Crystal; Symmetry; System; Functional; DOS within ~0.2 eV of EF [states/eV per atom]
Se4SnZr; P2/m, #10; sheet, 1L; r2SCAN+D3(BJ)+SOC; 0.165